Calculations on a Ti(Hf)-Al(Hf) pair in monoclinic hafnia (space group No. 14) (charge 0, spin 1/2, about C1 symmetry, nucleus: O with 1 Al at 1.85 Å and 2 Hf at 2.03 to 2.13 Å, 2.68 Å from the atom with the most spin) with DD-PBE0 on HSE06 geometries (remark: a lower, rearranged state exists) yield an isotropic hyperfine parameter a for ¹⁷O of -6.16 MHz, a ¹⁷O anisotropic hfi parameter (A∥ − a)/2 of -5.75 MHz, a CQ(¹⁷O) of -1.08 MHz and a Voronoi spin population of the atom of 0.031 electrons.
With HSE06, we obtain for Ir on Al's site in alpha-Al2O3 (space group R-3c) (charge +1, spin 1/2, about C3 symmetry, nucleus: O with 3 Al at 1.85 to 2.01 Å and 1 Ir at 1.97 Å, 1.97 Å from the atom with the most spin, mean of 3 alike) an isotropic hyperfine parameter a for ¹⁷O of -5.64 MHz, a ¹⁷O anisotropic hfi parameter (A∥ − a)/2 of -9.47 MHz, a CQ(¹⁷O) of -4.93 MHz, a η of 0.47, a Voronoi spin population of the atom of 0.051 electrons and a s-orbital spin population in the atom's PAW sphere of 0.001 electrons.
Calculations on Ga(Zr) in monoclinic zirconium dioxide (charge 0, spin 1/2, about C1 symmetry, nucleus: O with 3 Zr at 2.05 to 2.20 Å, 2.73 Å from the atom with the most spin) with DD-PBE0 on HSE06 geometries (remark: a lower, rearranged state exists) yield an isotropic hyperfine parameter a for ¹⁷O of -9.75 MHz, a ¹⁷O anisotropic hfi parameter (A∥ − a)/2 of -8.96 MHz and a Voronoi spin population of the atom of 0.051 electrons.